DFT results

According to r2SCAN+rVV10, a neutral Mg atom on Ga's site in clean GaAs(110) surface (1.35 nm² cell) has a Mg Bader charge, top atomic layer of 1.55 e, a Mg Bader charge, second atomic layer of 1.59 e, a net atomic charge of Mg from Bader analysis, third layer of 1.59 e, a Bader atomic charge of Mg in the fourth atomic layer from the surface of 1.59 e and a net atomic charge of Mg from Bader analysis, sixth layer of 1.59 e.
According to r2SCAN+rVV10, a top Mg atom (originally bonded to 5 F) carrying 1 C2H5 (the surface has 1 F fewer) on MgF2(110) slab (1.58 nm² cell) has a Bader charge of the Mg atom of 1.77 e, a combined Bader charge of the ligands of -0.79 e, an outward displacement Δz of the magnesium atom of 0.09 Å, a shortest Mg–surface bond length of 1.96 Å and a remaining back-bond count of the Mg atom to the surface of 4.
According to r2SCAN, interstitial Mg in InAl3As4 (P-43m) (an ordered alloy) (remark: the guest may have taken a host atom's site) has a Bader charge on Mg for defect charge state q = 0 of 1.58 e.